DFT results

crystal	space group	functional	result
Sc6Co2Ge	Immm	r2SCAN	N_3d(E_F) of Sc in states/(eV·Sc atom) 0.47; N_3d(E_F) of Co in states/(eV·Co atom) 0.26; N_4s(E_F) of Ge in states/(eV·Ge atom) 0.009; N_4p(E_F) of Ge in states/(eV·Ge atom) 0.046
TiFeZn₄	F-43m, no. 216	r2SCAN	N_3d(E_F) of Ti in states/(eV·Ti atom) 0.79; N_3d(E_F) of Fe in states/(eV·Fe atom) 0.46; N_3d(E_F) of Zn in states/(eV·Zn atom) 0.011
MgZr₄Ag	P4/mmm, no. 123	r2SCAN	N_4d(E_F) of Zr in states/(eV·Zr atom) 0.86; N_4d(E_F) of Ag in states/(eV·Ag atom) 0.036
ScIn₂	Pnma, no. 62	r2SCAN	N_3d(E_F) of Sc in states/(eV·Sc atom) 1.24; N_5s(E_F) of In in states/(eV·In atom) 0.043; N_5p(E_F) of In in states/(eV·In atom) 0.34
CrNi5Zn4	P4/mmm	r2SCAN	N_3d(E_F) of Cr in states/(eV·Cr atom) 1.02; N_3d(E_F) of Ni in states/(eV·Ni atom) 0.53; N_3d(E_F) of Zn in states/(eV·Zn atom) 0.009
Mn3Pd4Pt	Cmmm	r2SCAN	N_3d(E_F) of Mn in states/(eV·Mn atom) 0.19; N_4d(E_F) of Pd in states/(eV·Pd atom) 0.23; N_5d(E_F) of Pt in states/(eV·Pt atom) 0.52
MgPt	Pm-3m, no. 221	r2SCAN	N_5d(E_F) of Pt in states/(eV·Pt atom) 0.43
HfPd₇Sb₂	I4/mmm, no. 139	r2SCAN	N_5d(E_F) of Hf in states/(eV·Hf atom) 0.18; N_4d(E_F) of Pd in states/(eV·Pd atom) 0.19; N_5s(E_F) of Sb in states/(eV·Sb atom) 0.029; N_5p(E_F) of Sb in states/(eV·Sb atom) 0.53
Cr₉CoB₆	I4/m, no. 87	r2SCAN	N_3d(E_F) of Cr in states/(eV·Cr atom) 0.83; N_3d(E_F) of Co in states/(eV·Co atom) 0.46; N_2p(E_F) of B in states/(eV·B atom) 0.084
YCuBC	P4/nmm, no. 129	r2SCAN	N_4d(E_F) of Y in states/(eV·Y atom) 0.30; N_3d(E_F) of Cu in states/(eV·Cu atom) 0.11; N_2p(E_F) of B in states/(eV·B atom) 0.25; N_2p(E_F) of C in states/(eV·C atom) 0.14
SrRh2Ge	Cmcm	r2SCAN	N_4d(E_F) of Sr in states/(eV·Sr atom) 0.12; N_4d(E_F) of Rh in states/(eV·Rh atom) 0.24; N_4s(E_F) of Ge in states/(eV·Ge atom) 0.032; N_4p(E_F) of Ge in states/(eV·Ge atom) 0.14
CaMgSn	Pnma, no. 62	r2SCAN	N_3d(E_F) of Ca in states/(eV·Ca atom) 0.046; N_5s(E_F) of Sn in states/(eV·Sn atom) 0.002; N_5p(E_F) of Sn in states/(eV·Sn atom) 0.023
Y₃Ag₂In₄	C2/m, no. 12	r2SCAN	N_4d(E_F) of Y in states/(eV·Y atom) 0.95; N_4d(E_F) of Ag in states/(eV·Ag atom) 0.064; N_5s(E_F) of In in states/(eV·In atom) 0.022; N_5p(E_F) of In in states/(eV·In atom) 0.26
Y₂PdCu₄Ga₃	P-4m2, no. 115	r2SCAN	N_4d(E_F) of Y in states/(eV·Y atom) 0.95; N_4d(E_F) of Pd in states/(eV·Pd atom) 0.26; N_3d(E_F) of Cu in states/(eV·Cu atom) 0.13; N_4s(E_F) of Ga in states/(eV·Ga atom) 0.048; N_4p(E_F) of Ga in states/(eV·Ga atom) 0.60
NbCo	Pnma	r2SCAN	N_4d(E_F) of Nb in states/(eV·Nb atom) 0.45; N_3d(E_F) of Co in states/(eV·Co atom) 0.28
LaMn₆Sn₄Ge₂	P6/mmm, no. 191	r2SCAN	N_5d(E_F) of La in states/(eV·La atom) 0.69; N_4f(E_F) of La in states/(eV·La atom) 0.089; N_3d(E_F) of Mn in states/(eV·Mn atom) 0.78; N_5s(E_F) of Sn in states/(eV·Sn atom) 0.070; N_5p(E_F) of Sn in states/(eV·Sn atom) 0.32; N_4s(E_F) of Ge in states/(eV·Ge atom) 0.053
CaPdP	I4₁md, no. 109	r2SCAN	N_3d(E_F) of Ca in states/(eV·Ca atom) 0.17; N_4d(E_F) of Pd in states/(eV·Pd atom) 0.28; N_3p(E_F) of P in states/(eV·P atom) 0.45
CuP₂Se₆	C2/c, no. 15	r2SCAN+rVV10	N_3d(E_F) of Cu in states/(eV·Cu atom) 0.56; N_3p(E_F) of P in states/(eV·P atom) 0.035; N_4p(E_F) of Se in states/(eV·Se atom) 0.51
La8As3Te4Se	R-3m	r2SCAN+rVV10	N_4p(E_F) of Se in states/(eV·Se atom) 0.037
TiCoPdAl	F-43m, no. 216	r2SCAN	N_3d(E_F) of Ti in states/(eV·Ti atom) 0.75; N_3d(E_F) of Co in states/(eV·Co atom) 0.27; N_4d(E_F) of Pd in states/(eV·Pd atom) 0.20; N_3p(E_F) of Al in states/(eV·Al atom) 0.20
Mg₄In₃Sn	Pmma, no. 51	r2SCAN	N_5s(E_F) of In in states/(eV·In atom) 0.12; N_5p(E_F) of In in states/(eV·In atom) 0.45; N_5s(E_F) of Sn in states/(eV·Sn atom) 0.084; N_5p(E_F) of Sn in states/(eV·Sn atom) 0.41
CrNb₃Se₆	P6₃22, no. 182	r2SCAN	N_3d(E_F) of Cr in states/(eV·Cr atom) 0.57; N_4d(E_F) of Nb in states/(eV·Nb atom) 0.37; N_4p(E_F) of Se in states/(eV·Se atom) 0.074
Y6RhSe3S2	C2/m	r2SCAN	N_4d(E_F) of Y in states/(eV·Y atom) 0.61; N_4d(E_F) of Rh in states/(eV·Rh atom) 0.17; N_4p(E_F) of Se in states/(eV·Se atom) 0.075; N_3p(E_F) of S in states/(eV·S atom) 0.049
Sc₅AsS₅	C2/m, no. 12	r2SCAN	N_3d(E_F) of Sc in states/(eV·Sc atom) 0.58; N_4s(E_F) of As in states/(eV·As atom) 0.002; N_4p(E_F) of As in states/(eV·As atom) 0.063; N_3p(E_F) of S in states/(eV·S atom) 0.047